DFT results

With HSE06 + Boltzmann transport with a constant mean free path, we obtain for Ni2Ga (P6_3/mmc, #194) (crystal structure from r2SCAN) (remark: the same calculation in r2SCAN missed its lab check; the lattice has imaginary phonons at 295 K in one or more functionals; so anisotropic that a polycrystal's value can lie far from the mean) an apparent charge-carrier density from the modulus of the mean Hall constant at 295 K of 20.8 ×10²² cm⁻³ and a Hall mobility per nanometre of carrier mean free path (T = 295 K) of 0.254 cm2/V·s. With PBEsol + Boltzmann transport with a constant mean free path, we obtain for BaIn (Cmcm, #63) (r2SCAN-relaxed structure, c < a < b) (remark: the same calculation in r2SCAN missed its lab check; the mean Hall coefficient's sign depends on the scattering that is assumed) an apparent charge-carrier density from the modulus of the mean Hall constant at 295 K of 3.04 ×10²² cm⁻³ and a Hall mobility per nanometre of carrier mean free path (T = 295 K) of 0.398 cm2/V·s. Calculations on Rh2Sb (Pnma) (r2SCAN structure, axes b < a < c) with LAK + Boltzmann transport with a constant mean free path (remark: the same calculation in r2SCAN missed its lab check) yield an apparent charge-carrier density from the modulus of the mean Hall constant at 295 K of 1.75 ×10²² cm⁻³ and a Hall mobility per nanometre of carrier mean free path (T = 295 K) of 1.69 cm2/V·s. Calculations on Nb2CP MAX phase (crystal structure from r2SCAN) with PBEsol + Boltzmann transport with a constant mean free path (remark: the same calculation in r2SCAN missed its lab check) yield an apparent charge-carrier density from the modulus of the mean Hall constant at 295 K of 5.51 ×10²² cm⁻³ and a Hall mobility per nanometre of carrier mean free path (T = 295 K) of 0.922 cm2/V·s. Calculations on YPdIn (P-62m, #189) (crystal structure from r2SCAN) with HSE06 + Boltzmann transport with a constant mean free path (remark: the same calculation in r2SCAN missed its lab check; may not be converged; so anisotropic that a polycrystal's value can lie far from the mean) yield an apparent charge-carrier density from the modulus of the mean Hall constant at 295 K of 2.21 ×10²² cm⁻³ and a Hall mobility per nanometre of carrier mean free path (T = 295 K) of 1.68 cm2/V·s. Calculations on Lu5Ge3 (P6_3/mcm, #193) (crystal structure from r2SCAN) with r2SCAN + Boltzmann transport with a constant mean free path (remark: this method missed its lab check) yield an apparent charge-carrier density from the modulus of the mean Hall constant at 295 K of 0.517 ×10²² cm⁻³ and a Hall mobility per nanometre of carrier mean free path (T = 295 K) of 3.21 cm2/V·s. With r2SCAN + Boltzmann transport with a constant mean free path, we obtain for LaRhIn5 (P4/mmm, #123) (crystal structure from r2SCAN) (remark: this method missed its lab check; the bands' parts of the mean Hall coefficient nearly cancel, so unequal scattering could change even its sign) an apparent charge-carrier density from the modulus of the mean Hall constant at 295 K of 11.4 ×10²² cm⁻³ and a Hall mobility per nanometre of carrier mean free path (T = 295 K) of 0.299 cm2/V·s. Calculations on RhGa3 (Cmcm, #63) (structure optimized with r2SCAN, axes chosen so that b > c > a) with HSE06 + Boltzmann transport with a constant mean free path (remark: the same calculation in r2SCAN missed its lab check) yield an apparent charge-carrier density from the modulus of the mean Hall constant at 295 K of 3.37 ×10²² cm⁻³ and a Hall mobility per nanometre of carrier mean free path (T = 295 K) of 1.16 cm2/V·s.